[r2SCAN] CaIrInSn [Cmc21]: plasma frequency = 4.46 eV, rms Fermi velocity = 6.53 ×10⁵ m/s, resistivity times mean free path = 16.6 ×10⁻¹⁶ Ω m², lowest plasma frequency = 3.27 eV, highest plasma frequency = 5.04 eV, resistivity times mean free path along best axis = 13.2 ×10⁻¹⁶ Ω m²
[r2SCAN] CaRhAs [P-62m]: interband ε2 (0.5 eV) = 7.7, interband ε2 (0.75 eV) = 19, interband ε2 (1 eV) = 20, interband ε2 (1.25 eV) = 20, interband ε2 (1.5 eV) = 20, interband ε2 (2 eV) = 11
[r2SCAN] VWMoRu [F-43m]: formation energy = -0.1 eV per atom
[r2SCAN] VPd6Hg [P4/mmm]: calculated band gap = 0.0 eV
[r2SCAN] Pt6Cu2B [Fm-3m]: electrons per atom (filled shells, Pt 5d) = 9.0, band centre from the Fermi level (filled shells, Pt 5d) = -3.35 eV, electrons per atom (filled shells, Cu 3d) = 9.8, band centre from the Fermi level (filled shells, Cu 3d) = -1.87 eV, electrons per atom (filled shells, B 2p) = 2.5, band centre from the Fermi level (filled shells, B 2p) = -6.03 eV
[r2SCAN] Zr6C5 [C2/c]: shear modulus = 147 GPa, Young's modulus = 352 GPa, Poisson ratio = 0.19, density = 6.39 g/cm³, hydrostatic bulk modulus = 192 GPa, universal anisotropy index = 0.02
[r2SCAN+rVV10 shifted to the HSE06 gap] Sr4SnS5 [I4]: refractive index at 589 nm (across c) = 2.48, refractive index at 589 nm (along c) = 2.69
[r2SCAN+rVV10] C14H14N2O [P-1]: electron density of states mass = 7.6 m_e, effective density of conduction states at 300 K = 5.2e+20 per cm³, distance to the next conduction band = 0.23 eV, hole mass = 2.9 m_e, hole density of states mass = 3.8 m_e, effective density of valence states at 300 K = 1.8e+20 per cm³
[r2SCAN] Ti4ZnPN2 [P-6m2]: plasma frequency = 2.98 eV, rms Fermi velocity = 3.37 ×10⁵ m/s, resistivity times mean free path = 19.4 ×10⁻¹⁶ Ω m², lowest plasma frequency = 2.29 eV, highest plasma frequency = 3.27 eV, resistivity times mean free path along best axis = 16.2 ×10⁻¹⁶ Ω m²
[r2SCAN+rVV10 shifted to the HSE06 gap] CdAl2Br6Cl2 [P-3]: refractive index at 589 nm (across c) = 1.83, refractive index at 589 nm (along c) = 1.80
[r2SCAN] Sc3RuPt2Ge3 [Amm2]: plasma frequency = 3.64 eV, rms Fermi velocity = 4.08 ×10⁵ m/s, resistivity times mean free path = 16.8 ×10⁻¹⁶ Ω m², lowest plasma frequency = 1.78 eV, highest plasma frequency = 5.61 eV, resistivity times mean free path along best axis = 7.95 ×10⁻¹⁶ Ω m²
[r2SCAN] Cu3MoO3F3 [R3]: gap slope with pressure = 6.2 meV/GPa, calculated gap slope with log volume = -0.33 eV, calculated least direct gap slope with log volume = -0.36 eV, hydrostatic bulk modulus = 53.7 GPa
[r2SCAN+rVV10] Rb3NdTm2Te6 [C2/m]: electron mass (along b) = 0.43 m_e, electron mass (along a) = 0.43 m_e, electron mass (normal to the ab plane) = 0.73 m_e
[r2SCAN] HfMn5Al7 [Imm2]: elastic constant (C11) = 203 GPa, elastic constant (C12) = 51.7 GPa, elastic constant (C13) = 26.5 GPa, elastic constant (C22) = 252 GPa, elastic constant (C23) = 25.3 GPa, elastic constant (C33) = 259 GPa
[r2SCAN] MgPa2S5 [Pbam]: volume = 20 Å³ per atom
[r2SCAN+rVV10] FeZr6Br14 [Cmce]: electron density of states mass = 5.0 m_e, effective density of conduction states at 300 K = 2.8e+20 per cm³, distance to the next conduction band = 0.00 eV, hole mass = 3.5 m_e, hole density of states mass = 6.7 m_e, effective density of valence states at 300 K = 4.3e+20 per cm³
[HSE06] C10H12O4 [P21]: calculated band gap = 6.9 eV
[r2SCAN+U] SrDy2CuO5 [Pnma]: nearest neighbours (Cu–O) = 1.96 Å, nearest neighbours (Dy–O) = 2.26 Å, nearest neighbours (Sr–O) = 2.45 Å
[r2SCAN] Sc2AsSe [P4/mmm]: unscreened plasma energy of free electrons = 4.67 eV, lowest plasmon = 18.15 eV, sunlight absorbed by an opaque piece = 58 %, daylight through a 10 nm film = 51 %, width of hyperbolic range = 0.00 eV, mean interband ε2 from 800 to 2500 nm = 3.7
[r2SCAN+rVV10] TlGdS2 [P63/mmc]: nearest neighbours (Gd–S) = 2.77 Å, nearest neighbours (Tl–S) = 3.22 Å
[r2SCAN] CaCu12 [I4/mmm]: mean Bader charge (Ca) = 1.40 e, mean Bader charge (Cu) = -0.12 e
[r2SCAN] Sc6SnSe5 [C2/m]: calculated band gap = 0.0 eV
[r2SCAN+U] CaCdCoF6 [P-31c]: net magnetic moment = 0.0 μB per atom
[r2SCAN+rVV10] MnSn2Te4 [C2/m]: sizes of spin moments (with spin-orbit coupling, Mn) = 4.20 μB
[r2SCAN+U+rVV10] PbMnBr6 [P-31m]: magnetisation = 0.13 T
[r2SCAN+U] (NH4)2NaCrF6 [Fm-3m]: highest NQR line (H) = 0.168 MHz, field gradient Vzz (F) = 7.69 ×10²¹ V/m², field gradient's asymmetry (F) = 0.00
[r2SCAN] Ba8Au4Zn [C2/m]: field gradient Vzz (Zn) = -2.25 ×10²¹ V/m², field gradient's asymmetry (Zn) = 0.99, quadrupole coupling size (Zn) = 6.63 MHz, highest NQR line (Zn) = 1.76 MHz
[r2SCAN] NpIn3 [Pm-3m]: electrons per atom (filled shells, In 5p) = 1.8, band centre from the Fermi level (filled shells, In 5p) = -2.93 eV
[r2SCAN] Ni6GeAs [P4/mmm]: shear modulus = 85.9 GPa, Young's modulus = 227 GPa, Poisson ratio = 0.32, density = 9.35 g/cm³, hydrostatic bulk modulus = 210 GPa, universal anisotropy index = 0.12
[r2SCAN] Ba6AgZn5 [Cmmm] (remark: metallic, and in good metals electrons carry most of the heat): bulk over shear modulus = 1.59, longitudinal sound speed = 2.89 km/s, transverse sound speed = 1.69 km/s, mean sound speed = 1.87 km/s, Debye temperature = 172 K, minimum lattice thermal conductivity = 0.33 W/(m K)
[r2SCAN] Ba(OCN)I [Pnma]: field gradient Vzz (Ba) = 6.85 ×10²¹ V/m², field gradient's asymmetry (Ba) = 0.24, quadrupole coupling size (Ba) = 39.1 MHz, highest NQR line (Ba) = 19.7 MHz, field gradient Vzz (C) = -3.07 ×10²¹ V/m², field gradient's asymmetry (C) = 0.17
[r2SCAN+U] Ba4CaMn2O9 [P321]: energy above hull = 0.0 meV/atom, density = 5.76 g/cm³